Computed values

PBE run on HfZr3O8 in Immm, neutral O vacancy (site 3 of 3), 24-atom cell, from the pure elements finished: formation energy E_f = 6.80 eV
PBE run on MgAl2 in Cmmm, V_Al⁰ center (site 3 of 3), 36-atom cell, Mg-rich finished: formation energy E_f = 0.72 eV